Simulation summary

With r²SCAN, we obtain for Ti2Pt9Ga in P4/mmm a per-atom electron population of the occupied Ga(4p) states of 2.2 and a gallium 4p band centre (filled states only, Fermi level at zero) of -5.04 eV.
With r²SCAN, we obtain for YHf2Ga2 in P4/mbm a per-atom electron population of the occupied Ga(4p) states of 2.4 and a gallium 4p band centre (filled states only, Fermi level at zero) of -2.43 eV.
Calculations on K3YSb2O6 in P-3m1 with r²SCAN yield a per-atom electron population of the occupied Sb(5p) states of 1.8, an occupied Sb 5p band center relative to the valence band maximum of -3.05 eV, a per-atom electron population of the occupied O(2p) states of 5.1 and an occupied O 2p band center relative to the valence band maximum of -2.04 eV.
With r2SCAN+rVV10, we obtain for C5H6OS in P2_1/c a per-atom electron population of the occupied S(3p) states of 3.8 and an occupied S 3p band center relative to the valence band maximum of -3.54 eV.
With r²SCAN, we obtain for LaIrGaN in P4/nmm a per-atom electron population of the occupied La(5d) states of 1.5, a lanthanum 5d band centre (filled states only, Fermi level at zero) of -3.21 eV, a per-atom electron population of the occupied La(4f) states of 0.2, a lanthanum 4f band centre (filled states only, Fermi level at zero) of -2.50 eV, a per-atom electron population of the occupied Ir(5d) states of 8.0 and an iridium 5d band centre (filled states only, Fermi level at zero) of -2.64 eV.
With r²SCAN, we obtain for CaAu2Ge in Pnma a per-atom electron population of the occupied Au(5d) states of 9.7, a gold 5d band centre (filled states only, Fermi level at zero) of -4.73 eV, a per-atom electron population of the occupied Ge(4s) states of 1.7, a germanium 4s band centre (filled states only, Fermi level at zero) of -8.59 eV, a per-atom electron population of the occupied Ge(4p) states of 3.4 and a germanium 4p band centre (filled states only, Fermi level at zero) of -3.16 eV.
Calculations on Sr2Au2SbAs in P-6m2 with r2SCAN+rVV10 yield a per-atom electron population of the occupied As(4s) states of 1.8, an arsenic 4s band centre (filled states only, Fermi level at zero) of -11.52 eV, a per-atom electron population of the occupied As(4p) states of 4.4 and an arsenic 4p band centre (filled states only, Fermi level at zero) of -3.28 eV.
With r2SCAN+rVV10, we obtain for C10H15AuClOP in P-1 a per-atom electron population of the occupied Au(5d) states of 9.6, an occupied Au 5d band center relative to the valence band maximum of -2.16 eV, a per-atom electron population of the occupied H(1s) states of 0.6, an occupied H 1s band center relative to the valence band maximum of -4.73 eV, a per-atom electron population of the occupied C(2p) states of 3.0 and an occupied C 2p band center relative to the valence band maximum of -4.22 eV.
Calculations on La2MnCuAs2O2 in P-4m2 with r²SCAN yield a per-atom electron population of the occupied O(2p) states of 4.7 and an oxygen 2p band centre (filled states only, Fermi level at zero) of -3.85 eV.
Calculations on Sr2Mg2Al15 in R-3m with r²SCAN yield a per-atom electron population of the occupied Al(3p) states of 2.3 and an aluminum 3p band centre (filled states only, Fermi level at zero) of -3.74 eV.
With r²SCAN, we obtain for Ru2VIn in P4/mmm a per-atom electron population of the occupied In(5p) states of 2.2 and an indium 5p band centre (filled states only, Fermi level at zero) of -4.25 eV.
Calculations on FeCoGaAl in I-4m2 with r²SCAN yield a per-atom electron population of the occupied Fe(3d) states of 6.9, an iron 3d band centre (filled states only, Fermi level at zero) of -2.48 eV, a per-atom electron population of the occupied Co(3d) states of 8.0, a cobalt 3d band centre (filled states only, Fermi level at zero) of -1.98 eV, a per-atom electron population of the occupied Ga(4s) states of 1.0 and a gallium 4s band centre (filled states only, Fermi level at zero) of -8.00 eV.
With r2SCAN+rVV10, we obtain for Mg2CdSb2 in P3m1 a per-atom electron population of the occupied Cd(4d) states of 10, an occupied Cd 4d band center relative to the valence band maximum of -9.27 eV, a per-atom electron population of the occupied Sb(5s) states of 1.8, an occupied Sb 5s band center relative to the valence band maximum of -9.47 eV, a per-atom electron population of the occupied Sb(5p) states of 4.8 and an occupied Sb 5p band center relative to the valence band maximum of -2.59 eV.
Calculations on LaGaTe2 in R-3m with r2SCAN+rVV10 yield a per-atom electron population of the occupied Te(5s) states of 1.7, an occupied Te 5s band center relative to the valence band maximum of -11.05 eV, a per-atom electron population of the occupied Te(5p) states of 4.4 and an occupied Te 5p band center relative to the valence band maximum of -2.58 eV.
With r2SCAN+rVV10, we obtain for Ir3AuBi8 in R-3 a per-atom electron population of the occupied Bi(6p) states of 3.1 and a bismuth 6p band centre (filled states only, Fermi level at zero) of -2.95 eV.
Calculations on Y8SbAs3Te4 in R-3m with r2SCAN+rVV10 yield a per-atom electron population of the occupied Y(4d) states of 2.1, a per-atom electron population of the occupied Sb(5s) states of 1.5, an antimony 5s band centre (filled states only, Fermi level at zero) of -10.06 eV, a per-atom electron population of the occupied Sb(5p) states of 3.9, an antimony 5p band centre (filled states only, Fermi level at zero) of -3.07 eV and a per-atom electron population of the occupied As(4s) states of 1.5.
Calculations on CsRu(NH3)6(ClO4)2Cl2 in R-3 with r2SCAN+rVV10 yield a per-atom electron population of the occupied N(2p) states of 4.3, an occupied N 2p band center relative to the valence band maximum of -6.40 eV, a per-atom electron population of the occupied H(1s) states of 0.4, an occupied H 1s band center relative to the valence band maximum of -7.47 eV, a per-atom electron population of the occupied Cl(3p) states of 3.5 and an occupied Cl 3p band center relative to the valence band maximum of -2.86 eV.
With r2SCAN+rVV10, we obtain for Cs4VTe4 in P4_2/nmc a per-atom electron population of the occupied Te(5p) states of 4.9 and an occupied Te 5p band center relative to the valence band maximum of -1.71 eV.
Calculations on Rb2NaPaTe4 in P2/m with r2SCAN+rVV10 yield a per-atom electron population of the occupied Rb(4p) states of 6.0, an occupied Rb 4p band center relative to the valence band maximum of -11.07 eV, a per-atom electron population of the occupied Pa(6d) states of 2.8, a per-atom electron population of the occupied Pa(5f) states of 1.7, an occupied Pa 5f band center relative to the valence band maximum of -0.86 eV and a per-atom electron population of the occupied Te(5s) states of 1.7.
With r²SCAN, we obtain for Gd2Pt in Pnma a per-atom electron population of the occupied Gd(5d) states of 2.1, a gadolinium 5d band centre (filled states only, Fermi level at zero) of -2.09 eV, a per-atom electron population of the occupied Gd(4f) states of 7.0, a gadolinium 4f band centre (filled states only, Fermi level at zero) of -5.56 eV, a per-atom electron population of the occupied Pt(5d) states of 8.9 and a platinum 5d band centre (filled states only, Fermi level at zero) of -3.61 eV.
Calculations on CrMn in Pm-3m with r²SCAN yield a per-atom electron population of the occupied Cr(3d) states of 5.1, a chromium 3d band centre (filled states only, Fermi level at zero) of -2.78 eV, a per-atom electron population of the occupied Mn(3d) states of 5.5 and a manganese 3d band centre (filled states only, Fermi level at zero) of -3.68 eV.
Calculations on Au2SnSb in Pmmm with r²SCAN yield a per-atom electron population of the occupied Sb(5s) states of 1.8, an antimony 5s band centre (filled states only, Fermi level at zero) of -9.25 eV, a per-atom electron population of the occupied Sb(5p) states of 3.4 and an antimony 5p band centre (filled states only, Fermi level at zero) of -3.45 eV.
Calculations on C26H28N6 in P-1 with r2SCAN+rVV10 yield a per-atom electron population of the occupied C(2p) states of 2.8, an occupied C 2p band center relative to the valence band maximum of -5.03 eV, a per-atom electron population of the occupied H(1s) states of 0.7, an occupied H 1s band center relative to the valence band maximum of -5.61 eV, a per-atom electron population of the occupied N(2p) states of 3.5 and an occupied N 2p band center relative to the valence band maximum of -3.56 eV.
Calculations on LaRh2SnGe in P4/nmm with r²SCAN yield a per-atom electron population of the occupied Sn(5s) states of 1.3, a tin 5s band centre (filled states only, Fermi level at zero) of -7.93 eV, a per-atom electron population of the occupied Sn(5p) states of 2.6, a tin 5p band centre (filled states only, Fermi level at zero) of -3.37 eV, a per-atom electron population of the occupied Ge(4s) states of 1.4 and a germanium 4s band centre (filled states only, Fermi level at zero) of -9.27 eV.
Calculations on Au5Sn2Sb2 in C2/m with r2SCAN+rVV10 yield a per-atom electron population of the occupied Sb(5s) states of 1.8, an antimony 5s band centre (filled states only, Fermi level at zero) of -9.53 eV, a per-atom electron population of the occupied Sb(5p) states of 3.4 and an antimony 5p band centre (filled states only, Fermi level at zero) of -3.82 eV.
With r²SCAN, we obtain for BaRh2(SeO3)4 in P2/c a per-atom electron population of the occupied Ba(5p) states of 5.9, an occupied Ba 5p band center relative to the valence band maximum of -11.50 eV, a per-atom electron population of the occupied Rh(4d) states of 7.2, an occupied Rh 4d band center relative to the valence band maximum of -2.02 eV, a per-atom electron population of the occupied Se(4p) states of 2.1 and an occupied Se 4p band center relative to the valence band maximum of -5.86 eV.
Calculations on RbCoAsF6 in P1 with r2SCAN+U yield a per-atom electron population of the occupied Rb(4p) states of 6.0, an occupied Rb 4p band center relative to the valence band maximum of -8.75 eV, a per-atom electron population of the occupied Co(3d) states of 7.1, an occupied Co 3d band center relative to the valence band maximum of -2.39 eV, a per-atom electron population of the occupied As(4s) states of 1.6 and an occupied As 4s band center relative to the valence band maximum of -7.66 eV.
With r2SCAN+rVV10, we obtain for Na3Ba3AsP2 in P-62m a per-atom electron population of the occupied P(3p) states of 4.9 and an occupied P 3p band center relative to the valence band maximum of -0.94 eV.
Calculations on Mn3Si2Te6 in P-31c with r2SCAN+rVV10 yield a per-atom electron population of the occupied Mn(3d) states of 5.4, an occupied Mn 3d band center relative to the valence band maximum of -3.53 eV, a per-atom electron population of the occupied Si(3p) states of 2.6, a per-atom electron population of the occupied Te(5s) states of 1.8, an occupied Te 5s band center relative to the valence band maximum of -11.44 eV and a per-atom electron population of the occupied Te(5p) states of 4.6.
Calculations on SrMnPdAs2 in I-4m2 with r²SCAN yield a per-atom electron population of the occupied As(4p) states of 4.1 and an arsenic 4p band centre (filled states only, Fermi level at zero) of -3.41 eV.
Calculations on C11H12O5 in Cc with r2SCAN+rVV10 yield a per-atom electron population of the occupied C(2p) states of 2.6, an occupied C 2p band center relative to the valence band maximum of -4.63 eV, a per-atom electron population of the occupied H(1s) states of 0.7, an occupied H 1s band center relative to the valence band maximum of -4.92 eV, a per-atom electron population of the occupied O(2p) states of 4.4 and an occupied O 2p band center relative to the valence band maximum of -3.40 eV.
With r2SCAN+U, we obtain for monoclinic LuNiO3 a per-atom electron population of the occupied Lu(5d) states of 1.2, an occupied Lu 5d band center relative to the valence band maximum of -3.62 eV, a per-atom electron population of the occupied Lu(4f) states of 14, an occupied Lu 4f band center relative to the valence band maximum of -2.34 eV, a per-atom electron population of the occupied Ni(3d) states of 8.1 and an occupied Ni 3d band center relative to the valence band maximum of -3.66 eV.